{"compound": "hydroxylated m-ZrO2(-111) with 4.5 bridging OH/nm²", "system": "reaction O-H* + MoO2Cl2 → O-MoO2Cl* + HCl at a full inhibitor layer of ethanol (bound by EtOH + OH* → C2H5O* + H2O; 4.5 per nm²), less one molecule per cell,, 1.33 nm² cell", "method": "ωB97M-V//r²SCAN+rVV10", "remark": "not checked against measurements; a higher saddle may lie on the way; an unconfirmed saddle", "transition-state energy relative to the separated reactants [eV]": -2.00, "activation barrier from the adsorbed state [eV]": 0.36, "ΔETS = ETS(with inhibitor) − ETS(without inhibitor), best site on each surface [eV]": 0.15}
{"compound": "amorphous In-Zn-O with In:Zn = 1:2", "system": "In atom (neighbours O at 2.07, 2.08, 2.14, 2.15 and 2.17 Å; nearest metal Zn at 2.94 Å; 4.42 Å from the defect) at an O vacancy (charge +1; the missing O was bonded to 1 In and 3 Zn; nearest metals Zn at 1.9 Å, Zn at 2.5 Å, In at 2.5 Å, Zn at 2.7 Å and Zn at 3.0 Å)", "method": "LAK on r²SCAN geometries", "remark": "a learned potential made the glass; this form is never the stable one in HSE06", "spin-up minus spin-down s-electron count in the atomic PAW sphere [electrons]": -0.001, "p spin population ρp inside the atom's PAW sphere [electrons]": -0.001, "local d spin magnetization in the PAW sphere [electrons]": 0.001}